{"formula": "In4P3As", "sg": "R3m", "case": "-2% biaxial strain in the (0001) plane", "xc": "PET-OMAD-S (machine-learned potential)", "E_strain [meV per atom]": 8.794, "mean biaxial stress (tension positive) [GPa]": -2.717}
{"formula": "orthorhombic Cu3Ge", "case": "+3.6% shear strain between [001] and [100]", "xc": "PET-OMat-S (machine-learned potential)", "E_strain [meV per atom]": 2.297, "τ_shear [GPa]": 1.619}
{"formula": "orthorhombic Ge1 Si1", "sg": "Pmma", "case": "+2.4% biaxial strain in the (100) plane", "xc": "GFN1-xTB (tight binding)", "E_strain [meV per atom]": 12.11, "mean biaxial stress (tension positive) [GPa]": 3.366}
{"formula": "Li8VO6", "sg": "R-3", "case": "-2% biaxial strain in the (0001) plane", "xc": "SevenNet-0 (machine-learned potential)", "E_strain [meV per atom]": 4.177, "mean biaxial stress (tension positive) [GPa]": -4.067}